Computed values

lithium- and hafnium-codoped wurtzite GaN, with 2.08% and 4.17% of cation sites occupied, respectively, no applied stress, one SQS realization with cell contents Ga₄₅Hf₂LiN₄₈ by HSE06 (remark: this method missed its lab check) → computed Eg (counting any defect levels) 2.78 eV
the sublimation Al2(C5H10N)2H4(s) → Al2(C5H10N)2H4(g) (C5H10N has SMILES C1CC[N-]CC1), molecular crystal, space group P21/c, 2 formula units per primitive cell by rev-vdW-DF2 (remark: this method missed its lab check on differences between like compounds) → zero-point contribution to ΔH_sub -3.1 kJ mol⁻¹
the reaction Al(CH3)(Cp)* → Al(Cp)* + CH3* on Al/Ni-terminated NiAl(110) by RPBE//rev-vdW-DF2 → activation energy from the adsorbed reactant 0.28 eV
amorphous In-Ga-Zn oxide (In:Ga:Zn = 2:1:2), In atom (bonded to 5 O; 3.20 Å from the defect) at interstitial H (charge -1; as H on metal; nearest metals Zn at 1.7 Å, Zn at 1.7 Å, In at 2.7 Å, In at 3.2 Å and Zn at 3.4 Å) by HSE06 on r2SCAN geometries (remark: such values missed their lab check, which had only other elements; a learned potential made the glass; usually not the lowest form at this charge) → ¹¹⁵In nuclear quadrupole coupling constant (C_Q) -158 MHz
Rh, Ge at a substitutional site by r²SCAN (remark: the same calculation in PBEsol missed its lab check) → elastic dipole P, with Pij = P δij (positive for expansion of the host) 0.6 eV
bare amorphous InGaZnO4, C atom (bonded to 2 C and 2 Co) of intact adsorbed dicobalt hexacarbonyl tert-butylacetylene, coverage 0.86 per nm² by r2SCAN on r2SCAN+rVV10 geometries (remark: one small patch, and a learned potential made the glass) → ground-state QTAIM charge of C -0.26 e, Q_Bader of C (final state, incl. core-hole charge) -1.20 e, Bader electrons gained by the adsorbate upon core-hole creation (overestimates the charge transfer) 0.09
oxidation of the Si–Ge bond in Si(OSiH₃)₃-GeH₃ (a cluster model of SiGe beneath its native oxide) by HO₂⁻ in aqueous solution, stepwise oxidation mechanism, 3 additional explicit waters, etchant concentration 1 mol/L by ωB97M-V/SMD//B3LYP-D4 (remark: this method missed its lab check; the change with temperature is unreliable; ωB97M-V's barriers for Ge and SiGe are far above those from measured etch rates) → largest free energy barrier at 80 °C measured from the reactants or any preceding minimum 44.8 kJ mol⁻¹, lg(k/s⁻¹) per bond from Eyring theory at 80 °C and c(etchant) = 1 mol/L 6.2
ionizing collision of an electron with a free AlOF molecule producing AlO + F⁺ + 2e by CCSD(T)//ωB97X-D3(BJ) (remark: not checked against measurements) → thermochemical onset at 0 K 23.32 eV
anatase (TiO₂), Pt interstitial by r2SCAN with HSE06 band edges (remark: a lower state may be missing; spin-orbit coupling matters here, and is left out; less sure for a partly filled d or f shell; an unsure finite-size correction; the carriers may be the host's own; a charge may not be stable; the host's gap is unsure) → charge-state transition level (5+/4+) referenced to the VBM 0.44 eV, charge-state transition level (5+/4+) under the CBM 3.19 eV
a free-standing (001) film of 6 cation layers cut from antipolar orthorhombic (Pbca) HfO2, indexed on a 10.0 × 5.2 × 5.0 Å cell, with 2 HF taken up on each face per 52 Å² cell by LDA on r2SCAN+rVV10 geometries (remark: not checked against measurements) → E_surf (mean of both faces, relative to the crystal and free HF at 0 K) 0.40 J m-2, energy above the monoclinic bulk (space group P21/c), with HF referenced to the free molecule at 0 K 138.3 meV per cation, parent-crystal ΔE vs. bulk monoclinic (P21/c) 28.9 meV per cation, ΔE_ads per HF vs. the bare slab (exothermic if negative) -2.613 eV
corundum (Al₂O₃), Ge on the Al site, 1E20 defects/cm3 of charge -3, Ge relaxes away from the ideal site, phonon scattering by carriers not included by PBEsol (partly with r2SCAN force constants) + T-matrix and Boltzmann transport (remark: the same calculation in r2SCAN missed its lab check on dopants that give free carriers; the defect's scattering is probably a little low) → average phonon-defect scattering rate at 2 THz 8.0 ns⁻¹, average phonon-defect scattering rate at 3 THz 140 ns⁻¹, average phonon-defect scattering rate at 4 THz 400 ns⁻¹, average phonon-defect scattering rate at 6 THz 330 ns⁻¹, average phonon-defect scattering rate at 8 THz 270 ns⁻¹, average phonon-defect scattering rate at 12 THz 300 ns⁻¹
step in which adsorbed TiCl₄ and adsorbed AlH₂ react to give adsorbed AlH₂Cl and adsorbed TiCl₃ on Al-terminated Al₃Ti(110) by harmonic transition-state theory on rev-vdW-DF2 (remark: this method missed its lab check on barriers) → log10 of the site-normalized forward rate constant in s⁻¹ at unit coverages, 200 °C 9.0, log10 of the site-normalized forward rate constant in s⁻¹ at unit coverages, 300 °C 9.7, log10 of the site-normalized forward rate constant in s⁻¹ at unit coverages, 400 °C 10.2, 300 °C reverse rate constant per site at unit coverages, log10(k/s⁻¹) 10.2